## Cu (copper) in #225, brittle cleavage along a (111) sheet of In solutes occupying Cu lattice sites, In areal density 4.52 nm⁻², i.e. 1 per 4 in-plane primitive cells, uncharged cell, interlayer spacing 2.06 Å at the cut
DFT (r2SCAN) results
remark: not checked against measurements
change in work of separation per In solute atom vs. the undoped crystal, without surface relaxation: -0.90 eV
peak tensile stress in unrelaxed cleavage: 17.9 GPa
relative change in peak traction with respect to the pure crystal: -19.4 %